First-principles data

Formula & Space group & System & Method & Effective mass of electrons [m0] \\
\hline
SnF2Br2 & Cmmm & +2.4% biaxial strain in the (010) plane, other dimensions held & rVV10 & 0.34 \\
CuZn2GaS4 & I-42m & -1% uniaxial strain along [001] & PBEsol & 0.15 \\